First-principles data

| Compound | Case | Method | Remark | Result |
|---|---|---|---|---|
| β-Si$_3$N$_4$(0001) surface with 6.0 Cl atoms and 6.0 NH groups per nm² | etch step (*N)2(*NH)SiCl + HF(g) + HF(g) → (*N)(*NH)SiClF + *NH + HF(g) (HF breaking the Si-N back bond (to *N), with a second HF as the proton's relay), simulation box with 1.50 nm² in-plane area | r²SCAN+rVV10 | not checked against measurements | co-adsorption energy of both molecules before reaction (negative if bound) -0.61 eV; reaction energy (from the separated reactants to the separated products) 0.23 eV; reaction energy (from the separated reactants to the separated products, at the best site found) -0.10 eV; reaction energy (from the separated reactants to the adsorbed products, before desorption) -0.01 eV |
| amorphous SiO$_2$ with 1.4 × 10¹⁴ free OH groups/cm² | etch step (*O)SiF3 + HF(g) + HF(g) → *OH + HF(g) + SiF4(g) (HF breaking the last Si-O back bond, with a second HF as the proton's relay; once the site has reacted with 2 HF), Si site with initial Si-F bond lengths of 1.56, 1.57 and 1.58 Å and Si-O of 1.59 Å, cleavage of the 1.59 Å bond, 1.45 nm² surface cell | r²SCAN+rVV10 | not checked against measurements; one patch of a glass that a learned potential made; one site of one small amorphous model; the surface is metastable, as it has a lower form | co-adsorption energy of both molecules before reaction (negative if bound) -1.39 eV; reaction energy (from the separated reactants to the separated products) -0.03 eV; reaction energy (from the separated reactants to the separated products, at the best site found) -0.11 eV; reaction energy (from the separated reactants to the adsorbed products, before desorption) -1.09 eV; desorption energy of both gaseous products 1.05 eV |
| mono-I-terminated Ge(100)-(2×1) (one I bonded to each dimer atom) | etch step (*Ge)2(*GeI)GeI + H2O(g) + H2O(g) → (*Ge)2(*GeI)Ge(OH) + HI(g) + H2O(g) (H2O replacing I, with a second H2O as the proton's relay), periodic surface cell, 1.28 nm² in area | HSE06-D3(BJ)//r²SCAN+rVV10 with a CCSD(T) cluster correction | not checked against measurements | co-adsorption energy of both molecules before reaction (negative if bound) -0.52 eV; reaction energy (from the separated reactants to the separated products) 0.85 eV; reaction energy (from the separated reactants to the adsorbed products, before desorption) 0.26 eV; desorption energy of both gaseous products 0.59 eV |